compound, space group, case, method, result
AuAg3, "C2/m, monoclinic", "(001) surface, thickness t = 4.9 Å", EAM (force field), surface energy 1.1 J/m²
K4ZnP2, "R-3m, rhombohedral", "(11-20) surface, thickness t = 13.9 Å", DFT (PBE), calculated band gap 0.6 eV